DFT results

compound  space group  system  theory  remark  log10 of the permeability in atoms/(m s) (100 °C)  log10 of the permeability in atoms/(m s) (400 °C)  log10 of the permeability in atoms/(m s) (800 °C)
PtAl2 intermetallic  Fm-3m  C_i diffusion, CH4 and H2 partial pressures of 1 bar each, dilute-solution approximation, compound formation neglected  PBEsol + harmonic transition-state theory on rescaled r2SCAN geometries and vibrations  not checked against measurements; a lower, broken-up form of the interstitial isn't counted  -34.3  -6.6  6.5
W  Im-3m  H_i diffusion, tunneling neglected, 1 bar H2, assuming a dilute solution and no compound formation  RPBE + harmonic transition-state theory on rescaled r2SCAN geometries and vibrations  the same calculation in r2SCAN missed its lab check on activation energies  1.4  9.3  13.0